First-principles data

VNb2TaN4 (Pmm2, No. 25), biaxially strained by +3% in the (001) plane, cell otherwise fixed by DFT-r2SCAN → mean distance to the closest neighbouring atom 2.204 Å, d_min(V–first shell) 2.197 Å, longest center-to-vertex distance in the V coordination polyhedron 2.215 Å
Cu2CoCrO4 (P-3m1), spins up-up-down by DFT-PBEsol → mean distance to the closest neighbouring atom 1.860 Å
SnTa2ZrSe8 (P2/m, No. 10), +2% [010] uniaxial strain, lateral dimensions fixed by r2SCAN+rVV10 (remark: doubtful: the cells may differ in a second way, such as a distortion that only some of them made, so their differences needn't come from the stated change) → mean distance to the closest neighbouring atom 2.605 Å, d_min(Zr–first shell) 2.681 Å, longest center-to-vertex distance in the Zr coordination polyhedron 2.688 Å
ε-tantalum(III) nitride (P-62m, No. 189), applied [1-100]–[11-20] shear of +2.4% by DFT-r2SCAN → mean distance to the closest neighbouring atom 2.081 Å, d_min(N–first shell) 2.034 Å, longest center-to-vertex distance in the N coordination polyhedron 2.175 Å
indium(II) telluride-I, +2.4% [001] uniaxial strain, lateral dimensions fixed by DFT-r2SCAN → mean distance to the closest neighbouring atom 3.048 Å, d_min(Te–first shell) 2.843 Å, longest center-to-vertex distance in the Te coordination polyhedron 2.843 Å
Pb6Ru4Y (I-42m, No. 121), lattice fixed to that of YRu4Sn6 by DFT-r2SCAN → mean distance to the closest neighbouring atom 2.658 Å, average distance from the Pb site to its 4 nearest neighbors 2.689 Å
CdLaSbS (R-3m, No. 166), lattice fixed to that of LaZnSbS by DFT-r2SCAN → mean distance to the closest neighbouring atom 2.804 Å, average distance from the Cd site to its 4 nearest neighbors 2.861 Å
Al2ScLaO6 (P4/mmm, No. 123), applied [100]–[001] shear of +0.75% by DFT-r2SCAN → mean distance to the closest neighbouring atom 1.997 Å, d_min(Sc–first shell) 2.565 Å, longest center-to-vertex distance in the Sc coordination polyhedron 2.621 Å
Pd2Co6SiGe3 (P3m1, No. 156), lattice fixed to that of Co6Ni2SiGe3 by DFT-PBEsol → mean distance to the closest neighbouring atom 2.302 Å, mean first-shell distance at the Pd site 2.610 Å
zircon-type lanthanum orthovanadate, +2% [100] uniaxial strain, lateral dimensions fixed by DFT-r2SCAN → mean distance to the closest neighbouring atom 1.845 Å, d_min(O–first shell) 1.718 Å, longest center-to-vertex distance in the O coordination polyhedron 1.721 Å
MnCuRbTe2 (I-4m2, No. 119), +2.4% [001] uniaxial strain, lateral dimensions fixed by DFT-HSE06 → mean distance to the closest neighbouring atom 2.976 Å, d_min(Mn–first shell) 2.750 Å, longest center-to-vertex distance in the Mn coordination polyhedron 3.120 Å
Si2H2Cl4 (P21/c, No. 14), +1.5% [001] uniaxial strain, lateral dimensions fixed by r2SCAN+rVV10 → mean distance to the closest neighbouring atom 1.763 Å, d_min(H–first shell) 1.475 Å, longest center-to-vertex distance in the H coordination polyhedron 1.475 Å
GaSrSiH (P3m1, No. 156) by DFT-HSE06 (remark: doubtful: two programs disagree under PBEsol) → mean distance to the closest neighbouring atom 2.107 Å, d_min(Ga–first shell) 1.754 Å, longest center-to-vertex distance in the Ga coordination polyhedron 1.754 Å
Au2Ta (Cmmm, No. 65), lattice fixed to that of TaRh2 by DFT-r2SCAN → mean distance to the closest neighbouring atom 2.729 Å, average distance from the Au site to its 12 nearest neighbors 2.769 Å
LuGeTeO6 (P312, No. 149), lattice fixed to that of LaGeTeO6 by DFT-r2SCAN → mean distance to the closest neighbouring atom 2.014 Å, average distance from the Lu site to its 6 nearest neighbors 2.396 Å
In2S2Te (Immm, No. 71), lattice fixed to that of Sc2S2Te by DFT-r2SCAN → mean distance to the closest neighbouring atom 2.638 Å, average distance from the In site to its 6 nearest neighbors 2.689 Å